initially unpassivated palladium (100) surface with chlorine adsorbed to an areal density of 9.9 atoms/nm², removal of one surface atom as Pd(g), surface area of 1.21 nm² per cell by RPBE//r²SCAN+rVV10 (remark: not checked against measurements; an upper bound; its electronic state is in doubt; r2SCAN+rVV10's magnetism here may be an artefact) => minimum removal energy over the sites sampled, any ligands coming from the surface 3.03 eV
β-silicon nitride (No. 176), Hf_Si-Ge_Si complex, total spin moment of 0 μB in the 0 charge state and 1 μB in the -1 charge state by HSE06 hybrid DFT (remark: one charge is never the lowest (negative U); the pair isn't bound at some charges; such barriers missed their lab check, and real ones can be far lower) => electron capture barrier Eb (classical, CCD, initial charge state q = 0) 0.02 eV, electron capture barrier from Marcus theory (initial charge state 0) 0.00 eV
uncoated RuAl(110) substrate, ordered monolayer of the alkyne C12H5F17 (R-C≡CH → RCC* + ½ H2, R = 1H,1H,2H,2H-perfluorodecyl) by BEEF-vdW on rev-vdW-DF2 geometries (remark: not checked against measurements; r2SCAN+rVV10's magnetism here may be an artefact; a small difference, which magnifies errors) => ΔE_rxn per additional molecule for a coverage change from 2.28 to 2.66 nm⁻² (exothermic if negative) -3.8 eV, ΔE_rxn per additional molecule for a coverage change from 2.66 to 3.19 nm⁻² (exothermic if negative) -2.2 eV
the aqueous oxidation of the Si-Si bond of SiHF-Si on an edge of a ten-atom cage cut from silicon and capped with H, as on a (100) face (a cluster model of silicon) by H2SO5, 3 further explicit waters, etchant at 1 mol/L, its parts already together, multistep oxidation by ωB97M-V/C-PCM//B3LYP-D4 (remark: this method missed its lab check; the change with temperature is unreliable) => log10 of the Eyring rate constant per bond (s⁻¹) at 80 °C and 1 M preassociated etchant -5.6, log10 of the Eyring rate constant per bond (s⁻¹) at 130 °C and 1 M preassociated etchant -4.6
amorphous 2:1:2 indium-gallium-zinc oxide, O atom (bonded to 2 In and 1 Ga; 3.82 Å from the defect) at interstitial H (charge -1; as H on metal; nearest metals Ga at 1.7 Å, In at 1.8 Å, Zn at 3.0 Å, In at 3.0 Å and Zn at 3.1 Å) by r2SCAN meta-GGA (remark: such values missed their lab check; a learned potential made the glass; usually not the lowest form at this charge; includes a lasting rearrangement of the glass) => ¹⁷O quadrupolar coupling constant C_Q 5.02 MHz, quadrupole asymmetry parameter η 0.23
monoclinic (P21/c) Hf0.25Zr0.75O2 with Si on 3.12% of the cation sites, stress-free, one quasi-random Zr24Hf7SiO64 cell by DFT-LDA => orientationally averaged static dielectric constant, clamped cell 18.6, ε_min^S (static, smallest principal value) 15.5, intermediate principal component of the static permittivity tensor (clamped) 19.1, largest principal low-frequency dielectric constant, clamped (fixed strain) 21.0
the gas-phase oxidative addition Mo(CH2CHCHCH2)2 + CH3CH2I → Mo(CH2CHCHCH2)2(C2H5)I by ωB97M-V//ωB97X-D3(BJ) (remark: this method missed its lab check on activation energies; backside and radical paths weren't searched) => enthalpy of activation at 298 K (triplet pathway, from separated reactants) 26.2 kJ/mol
4H-SiC (P63mc), Ga on C's site, 4H polytype, hexagonal (h) C site, neutral, 1 unpaired electron, 1e20 defects/cm³, 300 K, relaxation-time approximation by PBEsol (partly with r²SCAN force constants) + T-matrix and Boltzmann transport (remark: the same calculation in r2SCAN missed its lab check; leaves out scattering by the defect's spin or reorientation; rough, as its electronic state depends on the k-points; sensitive to a small gap between the defect's levels) => phonon frequency at 50% cumulative lattice thermal conductivity 2.3 THz, cutoff phonon mean free path for 50% accumulation of κ_lat 1300 nm
the gas-phase abstraction Ru(Me-amd)2(CO)2 + H → Ru(CH3NC(CH3)NCH2)(Me-amd)(CO)2 + H2, Me-amd: N,N'-dimethylacetamidinate by ωB97X-D3(BJ) => change in entropy from reactants to products at 298 K and 1 bar 9.2 J/(mol K)
ZnEt2 adsorbed on fluorinated rutile GeO2(110), with 5.6 terminal F and 5.6 bridging F per nm², molecular adsorbate, areal density 0.93 nm⁻² by r²SCAN+rVV10 (remark: not checked against measurements; the gap nearly closes, so it's sensitive to the cell and method; depends on the slab's thickness) => adsorption energy, negative when adsorption is favourable -0.77 eV
amorphous 1:2:1 indium-gallium-zinc oxide, Zn atom (neighbours O at 1.85, 1.86 and 1.92 Å; nearest metal Ga at 3.00 Å; 3.15 Å from the defect) at interstitial H (charge +1; as a hydroxyl; nearest metals Ga at 2.5 Å, In at 2.7 Å, In at 3.0 Å, Zn at 3.0 Å and Ga at 3.1 Å) by HSE06 ΔSCF on r²SCAN geometries (remark: not checked against measurements; a learned potential made the glass; without the cell's charged background, about 0.2 eV higher per unit of positive charge) => ΔBE(Zn 2p) relative to the Zn mean in the defect-free film 0.50 eV
RhAl (rhodium aluminide) (No. 221), Mg_Al by RPBE on r²SCAN geometries (remark: not checked against measurements) => solution energy of Mg relative to bulk Mg and bulk Al 0.52 eV